PBEsol predicts that the Co6Ga5Al (010) surface (Cmmm) (6.0 Å slab) has a density of states within about 0.2 eV of the Fermi level of 0.993 states/eV per atom. r2SCAN predicts that Zn replacing Cu (site 4 of 5) in Pt6Cu5 (P1) (1 in every 15 substituted) has a density of states within about 0.4 eV of the Fermi level of 0.658 states/eV per atom. r2SCAN gives the SrCuZnGe2 (100) surface (P4/nmm) (4.3 Å slab) (remark: doubtful) a density of states within about 0.2 eV of the Fermi level of 0.374 states/eV per atom. MACE-MPA-0 (machine-learned potential) predicts that the (010) surface of KRuPb2O6 (P21/c) (12.5 Å film) (remark: doubtful) has a surface energy of 0.30 J/m². HSEsol gives Cl replacing Br in CsBrF6 (R-3m) (1 in every 4 substituted) a calculated widest gap near the Fermi level of 4.583 eV and a calculated gap between filled and empty levels of 4.583 eV. HSE06 predicts that MgZn5Te6 (P3m1) has a calculated widest gap near the Fermi level of 2.257 eV and a calculated gap between filled and empty levels of 2.257 eV. MS1 gives the YRh2As2 (100) surface (P4/nmm) (8.3 Å slab) (remark: doubtful: it includes the strain energy of another functional's geometry) a surface energy of 1.12 J/m². LDA gives the (101) surface of Ti3Cu2 (I4/mmm) (12.0 Å film) a work function of 3.72 eV. LDA gives Li3YAs2 (P-3m1) (remark: doubtful: it includes the strain energy of another functional's geometry) a formation energy of -1.06 eV per atom. HSE06 predicts that Pb5S2SeTe2 (C2/m) has a calculated widest gap near the Fermi level of 0.928 eV and a calculated gap between filled and empty levels of 0.928 eV. r2SCAN predicts that the AgCd2GaO4 (100) surface (I-42m) (7.7 Å slab) has an ionization energy of 6.89 eV. HSE06 predicts that Mg3Cd5S6Se2 (Cm) has a calculated widest gap near the Fermi level of 2.457 eV and a calculated gap between filled and empty levels of 2.457 eV. PET-OMAD-S (machine-learned potential) gives Pd9Au2Ag (P4/mmm) a shear modulus (Hill average) of 41.28 GPa, a Young's modulus (Hill average) of 114.5 GPa, an elastic constant C11 of 196.4 GPa, an elastic constant C12 of 152.9 GPa, an elastic constant C13 of 153.7 GPa and an elastic constant C33 of 196.2 GPa. HISS gives the (100) surface of CdGaNO (Pca21) (11.6 Å film) an electron affinity of 3.93 eV. HSE06 predicts that the Cs2InBiI6 (10-10) surface (R-3) (5.1 Å slab) has a calculated smallest direct gap of 1.657 eV. PBEsol gives a film with its surfaces parallel to the (10-10) planes of YbAuSb (~8 Å thick, outermost Au replaced by Ag) (remark: doubtful: the average over energy may be far from the value at the Fermi level itself, and can even change the other way) a density of states within about 0.2 eV of the Fermi level of 3.590 states/eV per atom.